Simulation summary

At the DFT (LDA) level, the (100) surface of TaNb2Mo5 in #139 (4.5 Å film) (remark: doubtful: it includes the strain energy of another functional's geometry) shows an E_surf of 3.16 J/m².
According to DFT (r2SCAN), the (010) surface of ordered Mg0.5Hg0.5S in #33 (4.1 Å film) has an E_surf of 0.36 J/m².
According to MS-PBEl, the (010) surface of Y2Ni3B6 in Cmmm (8.6 Å film) (remark: doubtful: it includes the strain energy of another functional's geometry) has an E_surf of 2.94 J/m².
According to MEAM (force field), the (101) surface of FePt2 in #141 (7.6 Å film) has an E_surf of 2.88 J/m².
According to MACE-MPA-0 (machine-learned potential), the (11-20) surface of Co5Pd3 in #160 (5.2 Å film) has an E_surf of 1.80 J/m².
At the DFT (r2SCAN) level, the (110) surface of Sc3ZnN in #63 (9.4 Å film) shows an E_surf of 1.48 J/m².
At the HISS level, the (100) surface of BaIrRhP2 in #119 (7.8 Å film) (remark: doubtful: it includes the strain energy of another functional's geometry) shows an E_surf of 0.89 J/m².
At the hybrid DFT (HSE06) level, the (11-20) surface of Ba2AuP in #166 (4.6 Å film) shows an E_surf of 0.46 J/m².